Relaxed structures from a DFT study of the ligand transfer F* + TiCl4 → Cl* + TiFCl3, which hands Cl to a top Zr atom (originally bonded to 6 F; already with 2 Cl in place of as many F) on β-ZrF4(100)

They can include metastable forms and reference structures, such as a clean host or a free molecule. Learned potentials proposed many of the starting structures, and made any amorphous part.

A slab (Cl6F126TiZr32), relaxed in r2SCAN+rVV10 with the first 54 atoms held:
165
Lattice="12.5928 0 0 3.1541 12.1914 0 0 0 30" pbc="T T F"
F 8.293 0.229 6.013
F 3.203 1.425 6
F 3.574 6.325 6.014
F 11.076 7.521 6
F 10.513 4.226 6.604
F 6.764 6.041 6.618
F 5.794 10.322 6.604
F 14.638 12.137 6.617
F 1.495 4.386 6.896
F 9.369 10.482 6.896
F 5.878 0.895 7.079
F 13.751 6.991 7.079
F 4.005 3.724 7.285
F 11.879 9.819 7.285
Zr 4.113 1.719 7.613
Zr 2.83 5.574 7.57
Zr 11.987 7.815 7.613
Zr 10.704 11.67 7.57
F 10.845 2.102 8.087
F 6.126 8.197 8.088
F 8.74 5.354 8.188
F 4.021 11.45 8.188
F 11.486 5.972 8.32
F 6.767 12.068 8.32
F 4.787 5.819 8.4
F 12.66 11.915 8.4
Zr 11.532 0.152 8.48
Zr 10.416 4.125 8.471
Zr 6.812 6.248 8.48
Zr 5.697 10.221 8.471
F 7.436 0.999 9.049
F 2.662 2.151 9
F 2.717 7.094 9.049
F 10.536 8.247 9.001
F 0.376 1.393 9.327
F 5.309 2.244 9.284
F 8.855 3.015 9.265
F 12.305 3.808 9.312
F 6.688 4.335 9.289
F 8.249 7.488 9.327
F 13.182 8.34 9.285
F 4.135 9.111 9.265
F 7.586 9.904 9.312
F 14.561 10.431 9.289
F 2.225 4.56 9.396
F 10.1 10.656 9.396
F 10.72 0.757 10.428
Zr 7.088 2.545 10.386
Zr 1.327 2.974 10.4
F 10.132 5.055 10.414
F 6.001 6.853 10.428
Zr 2.369 8.641 10.386
Zr 9.201 9.069 10.4
F 5.413 11.15 10.414
F 6.216 0.955 11.444
F 1.836 1.197 11.443
F 8.639 1.644 11.505
F 3.095 3.349 11.49
F 5.621 3.487 11.539
F 8.029 4.051 11.47
F 13.396 4.656 11.532
F 14.074 7.064 11.453
F 9.706 7.286 11.455
F 3.922 7.729 11.478
F 10.973 9.433 11.483
F 3.315 10.138 11.462
F 8.672 10.734 11.543
F 12.279 2.463 11.552
F 7.566 8.552 11.572
F 13.5 9.574 11.568
F 12.214 0.089 12.337
Zr 4.663 11.484 12.337
Zr 10.607 1.463 12.366
F 10.293 3.486 12.382
Zr 9.382 5.388 12.351
F 7.494 6.19 12.367
Zr 5.885 7.563 12.369
F 5.578 9.585 12.386
F 5.107 5.687 12.758
F 11.387 5.686 12.793
F 6.672 11.783 12.759
F 12.962 11.787 12.783
F 4.617 1.79 13.139
F 2.705 5.2 13.121
F 10.559 11.27 13.118
Zr 4.311 3.824 13.158
Zr 13.408 5.994 13.162
F 12.468 7.884 13.19
Zr 12.163 9.906 13.175
Zr 8.677 12.08 13.159
F 1.523 0.662 13.943
F 6.921 1.241 13.988
F 9.325 1.81 14.023
F 11.832 1.854 14.03
F 2.682 2.851 14.025
F 6.227 3.619 14.049
F 13.109 4.049 13.989
F 8.646 4.305 14.046
F 9.352 6.731 13.98
F 2.165 7.372 13.994
F 4.552 7.893 13.956
F 10.482 8.928 14.004
F 3.905 10.442 14.019
F 7.074 7.944 14.103
F 14.091 9.767 14.089
F 8.339 10.154 14.058
F 4.862 0.213 15.089
Zr 1.002 2.324 15.096
Zr 7.805 2.712 15.132
F 4.172 4.613 15.097
F 12.77 6.258 15.129
Zr 8.835 8.402 15.147
Zr 3.097 8.845 15.141
F 11.986 10.636 15.111
F 4.914 9.224 16.074
F 0.224 0.721 16.18
F 8.264 0.879 16.226
F 2.624 1.481 16.193
F 12.067 3.124 16.249
F 1.863 3.904 16.243
F 3.479 7.051 16.202
F 10.54 7.506 16.17
F 6.104 2.187 16.259
F 9.494 3.144 16.3
F 8.173 6.777 16.314
F 13.906 8.368 16.258
F 9.743 9.945 16.269
F 7.291 4.324 16.375
F 7.437 9.133 16.499
F 2.789 10.374 16.526
Zr 4.488 1.113 17.05
Zr 3.35 5.132 17.04
Zr 12.385 7.217 17.058
Zr 11.207 11.181 17.072
F 6.707 11.465 17.114
F 11.523 5.283 17.215
F 5.38 5.724 17.176
F 13.287 11.325 17.203
F 4.108 3.199 17.318
F 14.101 6.064 17.436
F 9.338 12.115 17.406
F 11.85 9.216 17.459
F 10.641 1.397 17.591
Zr 10.83 3.456 17.885
Zr 7.289 5.73 17.912
Zr 5.909 9.662 17.93
Zr 15.135 11.985 17.865
F 9.155 4.827 18.035
F 4.468 11.318 18.181
F 6.694 7.613 18.369
F 4.365 8.767 18.62
F 4.299 1.115 18.915
Cl 12.871 2.183 18.923
F 3.469 5.192 18.911
F 12.204 7.146 18.931
F 11.316 11.428 18.932
F 6.695 4.503 19.223
F 6.907 10.083 19.476
F 11.083 4.561 19.629
Cl 9.308 2.516 19.855
Cl 14.558 11.314 20.02
Cl 8.837 6.623 20.209
Ti 9.579 4.605 20.969
Cl 7.858 4.116 22.207
Cl 11.052 4.887 22.521

A slab (Cl6F126TiZr32), relaxed in r2SCAN+rVV10 with the first 54 atoms held:
165
Lattice="12.5928 0 0 3.1541 12.1914 0 0 0 30" pbc="T T F"
F 8.293 0.229 6.013
F 3.203 1.425 6
F 3.574 6.325 6.014
F 11.076 7.521 6
F 10.513 4.226 6.604
F 6.764 6.041 6.618
F 5.794 10.322 6.604
F 14.638 12.137 6.618
F 1.495 4.386 6.896
F 9.369 10.482 6.896
F 5.878 0.895 7.079
F 13.751 6.991 7.079
F 4.005 3.724 7.285
F 11.879 9.819 7.285
Zr 4.113 1.719 7.613
Zr 2.83 5.574 7.57
Zr 11.987 7.815 7.613
Zr 10.704 11.67 7.57
F 10.845 2.102 8.087
F 6.126 8.197 8.088
F 8.74 5.354 8.188
F 4.021 11.45 8.188
F 11.486 5.972 8.32
F 6.767 12.068 8.32
F 4.787 5.819 8.4
F 12.66 11.915 8.4
Zr 11.532 0.152 8.48
Zr 10.416 4.125 8.471
Zr 6.812 6.248 8.48
Zr 5.697 10.221 8.471
F 7.436 0.999 9.049
F 2.662 2.151 9
F 2.717 7.094 9.049
F 10.536 8.247 9.001
F 0.376 1.393 9.327
F 5.309 2.244 9.284
F 8.855 3.015 9.265
F 12.305 3.808 9.312
F 6.688 4.335 9.289
F 8.249 7.488 9.327
F 13.182 8.34 9.285
F 4.135 9.111 9.265
F 7.586 9.904 9.312
F 14.561 10.431 9.289
F 2.225 4.56 9.396
F 10.1 10.656 9.396
F 10.72 0.757 10.428
Zr 7.088 2.545 10.386
Zr 1.327 2.974 10.4
F 10.132 5.055 10.414
F 6.001 6.853 10.428
Zr 2.369 8.641 10.386
Zr 9.201 9.069 10.4
F 5.413 11.15 10.414
F 6.189 0.95 11.433
F 1.831 1.191 11.44
F 9.717 7.293 11.45
F 8.635 1.64 11.491
F 3.098 3.337 11.489
F 8.025 4.056 11.465
F 14.099 7.06 11.465
F 3.927 7.742 11.478
F 10.966 9.45 11.494
F 13.487 9.592 11.534
F 3.305 10.152 11.464
F 8.682 10.741 11.539
F 12.28 2.458 11.553
F 5.62 3.462 11.562
F 13.398 4.636 11.566
F 7.568 8.556 11.566
Zr 9.386 5.395 12.338
Zr 4.661 11.486 12.347
F 12.206 0.097 12.376
Zr 10.613 1.47 12.365
F 10.291 3.492 12.364
F 7.502 6.199 12.367
Zr 5.884 7.562 12.372
F 5.575 9.584 12.38
F 5.1 5.681 12.745
F 11.389 5.68 12.783
F 6.673 11.775 12.781
F 12.957 11.791 12.773
F 2.7 5.2 13.111
F 12.487 7.879 13.13
F 4.592 1.786 13.198
Zr 4.286 3.821 13.169
Zr 13.402 5.991 13.191
Zr 12.19 9.903 13.154
F 10.565 11.261 13.177
Zr 8.682 12.079 13.153
F 1.512 0.677 13.941
F 6.917 1.297 13.886
F 9.32 1.828 13.976
F 2.634 2.872 14.033
F 8.632 4.334 14.023
F 9.39 6.747 13.971
F 4.55 7.882 13.959
F 10.562 8.908 14.042
F 14.113 9.729 14.043
F 8.371 10.118 14.01
F 3.926 10.435 14.027
F 11.823 1.917 14.056
F 6.211 3.67 14.058
F 13.089 4.09 14.099
F 2.152 7.329 14.062
F 7.084 7.958 14.087
F 4.935 0.145 15.118
Zr 7.789 2.727 15.076
F 4.151 4.623 15.109
F 12.669 6.322 15.136
Zr 8.866 8.41 15.126
F 12.071 10.646 15.116
Zr 0.982 2.301 15.16
Zr 3.116 8.845 15.167
F 0.17 0.65 16.128
F 8.257 0.881 16.066
F 4.93 9.202 16.103
F 2.663 1.436 16.16
F 6.08 2.168 16.181
F 9.516 3.16 16.184
F 8.101 6.773 16.207
F 3.476 7.046 16.233
F 9.825 10.007 16.199
F 1.872 3.876 16.29
F 10.497 7.559 16.287
F 13.881 8.373 16.268
F 7.316 4.274 16.417
F 12.138 3.047 16.501
F 7.498 9.188 16.463
F 2.738 10.358 16.487
Zr 11.313 11.234 16.987
Zr 4.524 1.1 17.06
Zr 3.332 5.126 17.058
Zr 12.38 7.239 17.09
F 13.321 11.631 17.114
F 5.38 5.722 17.214
F 4.115 3.185 17.317
F 11.531 5.306 17.283
F 6.78 11.484 17.273
F 14.081 6.066 17.432
F 9.461 12.109 17.4
F 11.904 9.339 17.527
Zr 10.661 3.524 17.908
Zr 7.289 5.735 17.88
Zr 6.034 9.525 17.969
Zr 15.305 11.942 17.961
F 10.925 1.506 18.131
F 9.22 5.112 18.137
F 4.489 10.889 18.162
F 7.18 7.655 18.427
F 4.701 8.293 18.571
Cl 8.264 2.494 18.816
F 4.709 1.211 18.93
F 3.453 5.162 18.924
F 11.471 11.815 18.92
Cl 1.025 1.409 18.976
F 12.199 7.211 18.958
F 6.802 5.149 19.592
F 6.866 10.071 19.57
F 11.194 3.81 19.676
Cl 14.494 10.712 19.782
Ti 7.683 0.797 20.515
Cl 9.64 11.232 21.022
Cl 6.453 2.304 21.481
Cl 9.458 0.738 21.728

A slab (Cl6F126TiZr32), relaxed in r2SCAN+rVV10 with the first 54 atoms held:
165
Lattice="12.5928 0 0 3.1541 12.1914 0 0 0 30" pbc="T T F"
F 8.293 0.229 6.013
F 3.203 1.425 6
F 3.574 6.325 6.014
F 11.076 7.521 6
F 10.513 4.226 6.604
F 6.764 6.041 6.618
F 5.794 10.322 6.604
F 14.638 12.137 6.617
F 1.495 4.386 6.896
F 9.369 10.482 6.896
F 5.878 0.895 7.079
F 13.751 6.991 7.079
F 4.005 3.724 7.285
F 11.879 9.819 7.285
Zr 4.113 1.719 7.613
Zr 2.83 5.574 7.57
Zr 11.987 7.815 7.613
Zr 10.704 11.67 7.57
F 10.845 2.102 8.087
F 6.126 8.197 8.088
F 8.74 5.354 8.188
F 4.021 11.45 8.188
F 11.486 5.972 8.32
F 6.767 12.068 8.32
F 4.787 5.819 8.4
F 12.66 11.915 8.4
Zr 11.532 0.152 8.48
Zr 10.416 4.125 8.471
Zr 6.812 6.248 8.48
Zr 5.697 10.221 8.471
F 7.436 0.999 9.049
F 2.662 2.151 9
F 2.717 7.094 9.049
F 10.536 8.247 9.001
F 0.376 1.393 9.327
F 5.309 2.244 9.284
F 8.855 3.015 9.265
F 12.305 3.808 9.312
F 6.688 4.335 9.289
F 8.249 7.488 9.327
F 13.182 8.34 9.285
F 4.135 9.111 9.265
F 7.586 9.904 9.312
F 14.561 10.431 9.289
F 2.225 4.56 9.396
F 10.1 10.656 9.396
F 10.72 0.757 10.428
Zr 7.088 2.545 10.386
Zr 1.327 2.974 10.4
F 10.132 5.055 10.414
F 6.001 6.853 10.428
Zr 2.369 8.641 10.386
Zr 9.201 9.069 10.4
F 5.413 11.15 10.414
F 6.216 0.954 11.443
F 1.836 1.197 11.443
F 8.639 1.643 11.505
F 3.094 3.349 11.49
F 5.622 3.487 11.539
F 8.029 4.051 11.469
F 13.395 4.656 11.532
F 14.07 7.064 11.453
F 9.707 7.286 11.456
F 3.921 7.728 11.478
F 10.976 9.435 11.478
F 3.315 10.138 11.462
F 8.673 10.733 11.544
F 12.279 2.463 11.552
F 7.566 8.552 11.573
F 13.5 9.573 11.57
F 12.214 0.089 12.338
Zr 4.663 11.484 12.337
Zr 10.607 1.463 12.366
F 10.294 3.487 12.382
Zr 9.382 5.388 12.351
F 7.493 6.19 12.365
Zr 5.885 7.563 12.369
F 5.578 9.584 12.386
F 5.107 5.686 12.758
F 11.387 5.687 12.794
F 6.671 11.784 12.758
F 12.963 11.787 12.784
F 4.616 1.79 13.135
F 2.704 5.2 13.121
F 10.56 11.274 13.117
Zr 4.31 3.823 13.158
Zr 13.408 5.994 13.162
F 12.466 7.885 13.199
Zr 12.161 9.907 13.174
Zr 8.677 12.082 13.158
F 1.523 0.661 13.943
F 6.919 1.243 13.988
F 9.323 1.81 14.021
F 11.83 1.855 14.031
F 2.683 2.849 14.025
F 13.109 4.045 13.987
F 8.644 4.304 14.042
F 9.348 6.728 13.982
F 2.167 7.375 13.989
F 4.553 7.891 13.957
F 10.469 8.932 13.987
F 3.906 10.44 14.019
F 6.224 3.618 14.051
F 7.075 7.941 14.105
F 14.092 9.77 14.091
F 8.334 10.161 14.062
F 4.861 0.222 15.089
Zr 1.001 2.323 15.095
Zr 7.806 2.713 15.132
F 4.169 4.612 15.096
F 12.781 6.252 15.131
Zr 8.836 8.406 15.147
Zr 3.096 8.844 15.14
F 11.982 10.627 15.111
F 10.557 7.518 16.148
F 4.914 9.216 16.075
F 0.217 0.721 16.175
F 8.266 0.878 16.222
F 2.622 1.479 16.195
F 1.862 3.902 16.243
F 3.472 7.048 16.203
F 6.11 2.191 16.267
F 9.499 3.144 16.293
F 12.067 3.127 16.25
F 8.202 6.782 16.336
F 13.905 8.368 16.258
F 9.744 9.946 16.269
F 7.297 4.335 16.367
F 7.436 9.132 16.494
F 2.793 10.371 16.529
Zr 4.489 1.113 17.048
Zr 3.346 5.13 17.04
Zr 12.384 7.216 17.059
Zr 11.21 11.182 17.074
F 6.71 11.464 17.109
F 11.497 5.291 17.204
F 5.376 5.717 17.171
F 13.29 11.325 17.194
F 4.107 3.197 17.318
F 14.096 6.057 17.441
F 9.34 12.116 17.407
F 11.85 9.217 17.468
F 10.636 1.396 17.599
Zr 10.831 3.452 17.885
Zr 7.284 5.733 17.91
Zr 5.906 9.666 17.928
Zr 15.136 11.985 17.864
F 9.136 4.78 18.064
F 4.472 11.331 18.177
F 6.663 7.614 18.35
F 4.355 8.791 18.629
F 4.294 1.111 18.913
Cl 12.879 2.183 18.915
F 3.468 5.19 18.912
F 12.202 7.143 18.931
F 11.324 11.436 18.933
F 6.685 4.515 19.227
F 6.919 10.074 19.467
F 11.099 4.573 19.616
Cl 9.346 2.51 19.894
Cl 14.559 11.304 20.016
Cl 8.844 6.662 20.139
Ti 9.575 4.638 20.934
Cl 7.838 4.185 22.163
Cl 11.028 4.95 22.496

A slab (Cl3F125Zr32), relaxed in r2SCAN+rVV10 with the first 54 atoms held:
160
Lattice="12.5928 0 0 3.1541 12.1914 0 0 0 30" pbc="T T F"
F 8.293 0.229 6.014
F 3.203 1.425 6
F 3.574 6.325 6.014
F 11.076 7.521 6
F 10.513 4.226 6.604
F 6.764 6.041 6.618
F 5.794 10.322 6.604
F 14.638 12.137 6.618
F 1.495 4.386 6.896
F 9.369 10.482 6.896
F 5.878 0.895 7.079
F 13.751 6.991 7.079
F 4.005 3.724 7.285
F 11.879 9.819 7.285
Zr 4.113 1.719 7.613
Zr 2.83 5.574 7.57
Zr 11.987 7.815 7.613
Zr 10.704 11.67 7.57
F 10.845 2.102 8.087
F 6.126 8.197 8.088
F 8.74 5.354 8.188
F 4.021 11.45 8.188
F 11.486 5.972 8.32
F 6.767 12.068 8.32
F 4.787 5.819 8.4
F 12.66 11.915 8.4
Zr 11.532 0.152 8.48
Zr 10.416 4.125 8.471
Zr 6.812 6.248 8.48
Zr 5.697 10.221 8.471
F 7.436 0.999 9.049
F 2.662 2.151 9
F 2.717 7.094 9.049
F 10.536 8.247 9.001
F 0.376 1.393 9.327
F 5.309 2.244 9.284
F 8.855 3.015 9.265
F 12.305 3.808 9.312
F 6.688 4.335 9.289
F 8.249 7.488 9.327
F 13.182 8.34 9.285
F 4.135 9.111 9.265
F 7.586 9.904 9.312
F 14.561 10.431 9.289
F 2.225 4.56 9.396
F 10.1 10.656 9.396
F 10.72 0.757 10.428
Zr 7.088 2.545 10.386
Zr 1.327 2.974 10.4
F 10.132 5.055 10.414
F 6.001 6.853 10.428
Zr 2.369 8.641 10.386
Zr 9.201 9.069 10.4
F 5.413 11.15 10.414
F 1.831 1.19 11.443
F 8.028 4.063 11.449
F 14.082 7.055 11.446
F 6.207 0.963 11.458
F 8.638 1.648 11.484
F 3.1 3.347 11.481
F 9.705 7.293 11.461
F 3.924 7.73 11.495
F 10.982 9.438 11.464
F 13.503 9.583 11.541
F 3.312 10.137 11.484
F 8.673 10.741 11.536
F 12.28 2.458 11.558
F 5.624 3.472 11.564
F 13.394 4.638 11.551
F 7.562 8.554 11.567
Zr 9.381 5.389 12.338
F 12.21 0.087 12.367
Zr 10.611 1.467 12.361
F 10.292 3.492 12.384
F 7.492 6.199 12.368
Zr 5.882 7.557 12.372
F 5.574 9.579 12.383
Zr 4.663 11.485 12.353
F 12.966 11.785 12.735
F 5.098 5.682 12.785
F 11.384 5.702 12.774
F 6.671 11.778 12.766
F 2.696 5.196 13.13
Zr 12.186 9.917 13.146
F 10.565 11.274 13.105
F 4.595 1.785 13.18
Zr 4.282 3.808 13.177
Zr 13.401 5.986 13.17
F 12.498 7.894 13.162
Zr 8.678 12.084 13.161
F 1.497 0.653 13.947
F 6.891 1.225 14.021
F 9.278 1.781 13.957
F 2.602 2.857 13.992
F 8.598 4.328 13.994
F 9.359 6.722 13.993
F 2.186 7.367 13.983
F 4.586 7.894 14.004
F 10.513 8.915 13.951
F 8.364 10.155 14.019
F 11.789 1.877 14.062
F 6.218 3.631 14.072
F 13.055 4.071 14.06
F 7.096 7.975 14.088
F 14.131 9.76 14.058
F 3.977 10.408 14.086
F 4.824 0.177 15.109
Zr 7.829 2.721 15.112
F 4.136 4.541 15.126
F 12.754 6.307 15.108
Zr 8.888 8.428 15.091
Zr 3.089 8.822 15.148
F 12.037 10.667 15.061
Zr 0.944 2.299 15.157
F 9.613 3.225 16.046
F 2.665 1.493 16.133
F 0.199 0.627 16.158
F 8.267 0.983 16.232
F 6.061 2.257 16.233
F 3.46 6.974 16.2
F 10.496 7.552 16.178
F 9.821 9.978 16.187
F 1.853 3.883 16.262
F 8.059 6.914 16.312
F 13.938 8.327 16.251
F 4.88 9.022 16.303
F 7.502 9.301 16.427
F 12.156 3.027 16.496
F 7.413 4.276 16.478
F 2.778 10.353 16.512
Zr 4.514 1.164 17.035
Zr 11.277 11.235 17.036
Zr 3.294 5.101 17.061
F 11.44 5.34 17.112
Zr 12.353 7.209 17.058
F 13.298 11.641 17.108
F 5.367 5.567 17.164
F 6.566 11.528 17.2
F 9.351 12.119 17.295
F 4.065 3.184 17.426
F 11.945 9.271 17.371
F 14.05 6.046 17.456
Zr 10.607 3.553 17.927
Zr 7.27 5.752 17.866
Zr 6.115 9.694 17.88
Zr 15.249 11.904 17.988
F 11.043 1.503 18.151
F 9.215 5.362 18.171
F 6.499 7.662 18.29
F 4.351 10.407 18.448
F 8.901 2.91 18.533
F 4.508 1.071 18.904
F 3.464 5.291 18.922
F 12.121 7.193 18.919
F 11.267 11.356 18.902
Cl 1.217 1.072 18.973
F 7.085 9.959 19.467
F 6.835 5.192 19.597
Cl 11.74 4.009 19.916
Cl 14.33 10.872 19.87

A slab (Cl6F126TiZr32), relaxed in r2SCAN+rVV10 with the first 54 atoms held:
165
Lattice="12.5928 0 0 3.1541 12.1914 0 0 0 30" pbc="T T F"
F 8.293 0.229 6.013
F 3.203 1.425 6
F 3.574 6.325 6.014
F 11.076 7.521 6
F 10.513 4.226 6.604
F 6.764 6.041 6.618
F 5.794 10.322 6.604
F 14.638 12.137 6.617
F 1.495 4.386 6.896
F 9.369 10.482 6.896
F 5.878 0.895 7.079
F 13.751 6.991 7.079
F 4.005 3.724 7.285
F 11.879 9.819 7.285
Zr 4.113 1.719 7.613
Zr 2.83 5.574 7.57
Zr 11.987 7.815 7.613
Zr 10.704 11.67 7.57
F 10.845 2.102 8.087
F 6.126 8.197 8.088
F 8.74 5.354 8.188
F 4.021 11.45 8.188
F 11.486 5.972 8.32
F 6.767 12.068 8.32
F 4.787 5.819 8.4
F 12.66 11.915 8.4
Zr 11.532 0.152 8.48
Zr 10.416 4.125 8.471
Zr 6.812 6.248 8.48
Zr 5.697 10.221 8.471
F 7.436 0.999 9.049
F 2.662 2.151 9
F 2.717 7.094 9.049
F 10.536 8.247 9.001
F 0.376 1.393 9.327
F 5.309 2.244 9.284
F 8.855 3.015 9.265
F 12.305 3.808 9.312
F 6.688 4.335 9.289
F 8.249 7.488 9.327
F 13.182 8.34 9.285
F 4.135 9.111 9.265
F 7.586 9.904 9.312
F 14.561 10.431 9.289
F 2.225 4.56 9.396
F 10.1 10.656 9.396
F 10.72 0.757 10.428
Zr 7.088 2.545 10.386
Zr 1.327 2.974 10.4
F 10.132 5.055 10.414
F 6.001 6.853 10.428
Zr 2.369 8.641 10.386
Zr 9.201 9.069 10.4
F 5.413 11.15 10.414
F 6.214 0.956 11.445
F 1.836 1.197 11.444
F 8.639 1.643 11.505
F 3.096 3.348 11.489
F 5.621 3.486 11.539
F 8.029 4.05 11.47
F 13.396 4.655 11.533
F 14.076 7.063 11.452
F 9.706 7.285 11.454
F 3.923 7.729 11.478
F 10.971 9.433 11.485
F 3.315 10.138 11.462
F 8.672 10.735 11.542
F 12.279 2.463 11.552
F 7.566 8.553 11.572
F 13.499 9.575 11.567
F 12.214 0.089 12.337
Zr 4.663 11.484 12.338
Zr 10.607 1.462 12.366
F 10.292 3.486 12.383
Zr 9.382 5.388 12.351
F 7.494 6.191 12.367
Zr 5.885 7.564 12.369
F 5.578 9.585 12.386
F 5.108 5.687 12.758
F 11.387 5.685 12.791
F 6.672 11.783 12.76
F 12.962 11.788 12.784
F 4.617 1.79 13.144
F 2.705 5.201 13.119
F 10.559 11.268 13.121
Zr 4.31 3.824 13.157
Zr 13.408 5.995 13.162
F 12.469 7.884 13.182
Zr 12.164 9.906 13.176
Zr 8.678 12.08 13.158
F 1.523 0.662 13.943
F 6.922 1.242 13.985
F 9.326 1.812 14.025
F 11.833 1.854 14.031
F 2.679 2.854 14.019
F 6.227 3.62 14.049
F 13.108 4.053 13.992
F 8.646 4.307 14.047
F 9.353 6.732 13.979
F 2.164 7.37 13.999
F 4.551 7.893 13.956
F 10.49 8.924 14.014
F 3.904 10.442 14.018
F 7.073 7.945 14.101
F 14.091 9.765 14.088
F 8.343 10.149 14.054
F 4.867 0.207 15.09
Zr 1.003 2.325 15.095
Zr 7.803 2.712 15.132
F 4.173 4.613 15.097
F 12.76 6.265 15.127
Zr 8.834 8.4 15.148
Zr 3.098 8.845 15.142
F 11.99 10.638 15.112
F 4.914 9.227 16.075
F 0.234 0.722 16.186
F 8.262 0.88 16.226
F 2.63 1.485 16.186
F 12.065 3.123 16.247
F 1.864 3.904 16.243
F 3.483 7.052 16.202
F 10.529 7.499 16.184
F 6.102 2.184 16.255
F 9.49 3.146 16.304
F 8.155 6.776 16.302
F 13.906 8.371 16.259
F 9.742 9.946 16.268
F 7.287 4.319 16.382
F 7.437 9.135 16.498
F 2.788 10.376 16.524
Zr 4.489 1.112 17.049
Zr 3.351 5.133 17.04
Zr 12.385 7.218 17.059
Zr 11.206 11.181 17.071
F 6.7 11.467 17.109
F 11.538 5.28 17.225
F 5.379 5.729 17.189
F 13.286 11.323 17.206
F 4.112 3.2 17.318
F 14.104 6.068 17.43
F 9.336 12.114 17.409
F 11.848 9.215 17.458
F 10.645 1.397 17.58
Zr 10.829 3.457 17.884
Zr 7.294 5.73 17.915
Zr 5.913 9.662 17.93
Zr 15.133 11.985 17.865
F 9.167 4.852 18.022
F 4.464 11.31 18.186
F 6.719 7.615 18.38
F 4.381 8.749 18.621
F 4.294 1.114 18.913
Cl 12.862 2.183 18.93
F 3.454 5.185 18.913
F 12.21 7.147 18.932
F 11.315 11.427 18.932
F 6.701 4.509 19.232
F 6.914 10.093 19.472
F 11.073 4.542 19.64
Cl 9.277 2.509 19.821
Cl 14.553 11.318 20.021
Cl 8.834 6.589 20.261
Ti 9.575 4.564 20.988
Cl 7.866 4.051 22.236
Cl 11.061 4.813 22.533

A slab (Cl6F126TiZr32), relaxed in r2SCAN+rVV10 with the first 54 atoms held:
165
Lattice="12.5928 0 0 3.1541 12.1914 0 0 0 30" pbc="T T F"
F 8.293 0.229 6.013
F 3.203 1.425 6
F 3.574 6.325 6.014
F 11.076 7.521 6
F 10.513 4.226 6.604
F 6.764 6.041 6.618
F 5.794 10.322 6.604
F 14.638 12.137 6.618
F 1.495 4.386 6.896
F 9.369 10.482 6.896
F 5.878 0.895 7.079
F 13.751 6.991 7.079
F 4.005 3.724 7.285
F 11.879 9.819 7.285
Zr 4.113 1.719 7.613
Zr 2.83 5.574 7.57
Zr 11.987 7.815 7.613
Zr 10.704 11.67 7.57
F 10.845 2.102 8.087
F 6.126 8.197 8.088
F 8.74 5.354 8.188
F 4.021 11.45 8.188
F 11.486 5.972 8.32
F 6.767 12.068 8.32
F 4.787 5.819 8.4
F 12.66 11.915 8.4
Zr 11.532 0.152 8.48
Zr 10.416 4.125 8.471
Zr 6.812 6.248 8.48
Zr 5.697 10.221 8.471
F 7.436 0.999 9.049
F 2.662 2.151 9
F 2.717 7.094 9.049
F 10.536 8.247 9.001
F 0.376 1.393 9.327
F 5.309 2.244 9.284
F 8.855 3.015 9.265
F 12.305 3.808 9.312
F 6.688 4.335 9.289
F 8.249 7.488 9.327
F 13.182 8.34 9.285
F 4.135 9.111 9.265
F 7.586 9.904 9.312
F 14.561 10.431 9.289
F 2.225 4.56 9.396
F 10.1 10.656 9.396
F 10.72 0.757 10.428
Zr 7.088 2.545 10.386
Zr 1.327 2.974 10.4
F 10.132 5.055 10.414
F 6.001 6.853 10.428
Zr 2.369 8.641 10.386
Zr 9.201 9.069 10.4
F 5.413 11.15 10.414
F 6.198 0.96 11.446
F 1.831 1.196 11.439
F 9.706 7.281 11.447
F 8.636 1.645 11.5
F 12.272 2.464 11.547
F 3.103 3.342 11.48
F 5.617 3.473 11.548
F 8.025 4.054 11.472
F 14.097 7.054 11.458
F 3.928 7.743 11.482
F 10.955 9.425 11.509
F 13.494 9.585 11.549
F 3.307 10.152 11.461
F 8.663 10.744 11.526
F 13.405 4.639 11.563
F 7.568 8.553 11.566
Zr 9.387 5.393 12.344
Zr 4.659 11.485 12.34
F 12.206 0.098 12.366
Zr 10.609 1.469 12.364
F 10.285 3.491 12.382
F 7.501 6.194 12.378
Zr 5.89 7.564 12.373
F 5.578 9.586 12.379
F 5.103 5.684 12.753
F 11.392 5.682 12.781
F 6.669 11.779 12.77
F 12.958 11.795 12.758
F 2.706 5.203 13.119
F 12.489 7.881 13.137
F 10.555 11.25 13.125
F 4.612 1.792 13.199
Zr 4.291 3.821 13.157
Zr 13.406 5.998 13.183
Zr 12.189 9.913 13.176
Zr 8.675 12.067 13.155
F 1.509 0.67 13.931
F 6.926 1.244 13.936
F 9.314 1.82 14.006
F 11.82 1.916 14.04
F 2.628 2.867 13.993
F 6.24 3.662 14.027
F 9.399 6.755 13.97
F 2.161 7.341 14.043
F 4.565 7.89 13.962
F 8.399 10.1 14.01
F 3.919 10.437 14.021
F 13.089 4.094 14.074
F 8.64 4.336 14.054
F 7.094 7.963 14.086
F 10.596 8.908 14.105
F 14.104 9.737 14.073
F 4.887 0.123 15.093
Zr 0.99 2.306 15.129
Zr 7.768 2.714 15.079
F 4.176 4.587 15.106
F 12.676 6.315 15.146
Zr 8.876 8.403 15.147
F 12.046 10.737 15.082
Zr 3.128 8.847 15.163
F 12.75 0.681 16.114
F 2.655 1.451 16.122
F 6.012 2.187 16.132
F 4.923 9.226 16.111
F 8.254 0.993 16.218
F 9.532 3.203 16.203
F 8.071 6.744 16.185
F 3.522 7.022 16.197
F 1.875 3.886 16.259
F 10.481 7.479 16.316
F 13.965 8.344 16.269
F 9.801 9.966 16.257
F 12.12 3.11 16.413
F 7.322 4.205 16.499
F 7.478 9.158 16.471
F 2.741 10.376 16.496
Zr 3.34 5.121 17.05
Zr 11.276 11.247 17.044
Zr 4.49 1.092 17.061
Zr 12.411 7.268 17.078
F 5.397 5.711 17.225
F 6.707 11.47 17.218
F 13.31 11.651 17.158
F 4.097 3.188 17.337
F 11.623 5.301 17.421
F 14.11 6.073 17.422
F 11.968 9.29 17.352
F 9.395 12.15 17.352
Zr 10.678 3.55 17.827
Zr 7.298 5.751 17.875
F 10.955 1.56 18.038
Zr 6.027 9.541 17.973
Zr 15.295 11.953 17.95
F 9.252 5.144 18.085
F 4.455 10.884 18.234
F 7.184 7.653 18.451
F 4.706 8.289 18.567
F 4.534 1.172 18.93
Cl 1.019 1.498 18.893
F 3.458 5.183 18.918
F 11.314 11.338 18.918
Cl 8.495 2.498 19.046
F 12.274 7.278 18.953
F 6.897 5.067 19.583
F 6.893 10.088 19.554
F 10.931 3.726 19.778
Cl 14.459 10.99 19.907
Ti 9.354 3.099 21.179
Cl 9.433 5.158 21.866
Cl 10.873 1.848 22.072
Cl 7.555 2.386 22.152
